Within PBEsol ΔSCF on r²SCAN+rVV10 geometries, a surface Hf atom (bonded to 7 O, and to N of the adsorbate; 1.3 Å below the adsorbate-free surface's top heavy atom) beside intact adsorbed N2H4 on hydroxylated monoclinic HfO2 (001) facet with 7.6 μ-OH groups per nm² (coverage 0.95 per nm²) (remark: its lab check passed, but had no case like this; its calibration, in a metal, may not carry over; less sure for a transition metal in a compound) is found to have an EB(Hf 4f7/2) (adsorbate-free surface E_vac = 0, calibrated to one experimental line) of 21.23 eV.